First-principles data

K<sub>4</sub>Si<sub>2</sub>(OH)F<sub>11</sub> (P2<sub>1</sub>2<sub>1</sub>2<sub>1</sub>) by DFT (r2SCAN) => calculated band gap 7.00 eV
Ti<sub>2</sub>WO<sub>6</sub> (P2<sub>1</sub>/c) by r2SCAN+U => calculated band gap 0.88 eV
Ti3Nb2Sb (P321) by DFT (r2SCAN) => calculated band gap 0.00 eV
Mn<sub>3</sub>Al<sub>2</sub>C (P4<sub>1</sub>32) by DFT (r2SCAN) => calculated band gap 0.00 eV
orthorhombic PbCrO<sub>4</sub> by hybrid DFT (HSE06) => calculated band gap 2.96 eV [lab value: PbCrO4 (P21/c): band gap = 2.3 eV]
(H<sub>3</sub>O)<sub>2</sub>KV<sub>3</sub>(HF)<sub>6</sub>F<sub>18</sub> (R-3), start: r²SCAN by GW (G₀W₀@r2SCAN) => calculated band gap 7.51 eV
ScIrS<sub>3</sub> (P2/c) by r2SCAN+rVV10 => calculated band gap 0.68 eV
CoZn (R-3m) by DFT (r2SCAN) => calculated band gap 0.00 eV